First-principles data

Formula, Case, Functional, Remark, "Average phonon-defect relaxation rate 1/τ at 0.5 THz, mass mismatch only [ns⁻¹]", "Average phonon-defect relaxation rate 1/τ at 1 THz, mass mismatch only [ns⁻¹]", "Average phonon-defect relaxation rate 1/τ at 1.5 THz, mass mismatch only [ns⁻¹]", "Average phonon-defect relaxation rate 1/τ at 2 THz, mass mismatch only [ns⁻¹]", "Average phonon-defect relaxation rate 1/τ at 3 THz, mass mismatch only [ns⁻¹]", "Average phonon-defect relaxation rate 1/τ at 4 THz, mass mismatch only [ns⁻¹]"
Ge (germanium), "substitutional Cd dopant (Cd_Ge), -2 charge state, 1 × 10²⁰ defects per cm³, excluding phonon scattering by free carriers", HSE06 (partly with r2SCAN force constants) + T-matrix and Boltzmann transport, the same calculation in r2SCAN missed its lab check on dopants that give free carriers, 0.0032, 0.063, 0.52, 5.4, 6.6, 2.8